DFT results

With r2SCAN+rVV10//rev-vdW-DF2, we obtain for an adlayer of atomic Cl on Mo(111) (1.2 nm² cell) a mean reaction energy per adsorbate for forming the adlayer from Cl₂(g), at 0.8 nm⁻² of -3.29 eV, a mean reaction energy per adsorbate for forming the adlayer from Cl₂(g), at 3.3 nm⁻² of -3.40 eV, a mean reaction energy per adsorbate for forming the adlayer from Cl₂(g), at 5.8 nm⁻² of -3.42 eV, a mean reaction energy per adsorbate for forming the adlayer from Cl₂(g), at 6.7 nm⁻² of -3.34 eV, a mean reaction energy per adsorbate for forming the adlayer from Cl₂(g), at 7.5 nm⁻² of -3.21 eV and a mean reaction energy per adsorbate for forming the adlayer from Cl₂(g), at 9.2 nm⁻² of -2.92 eV.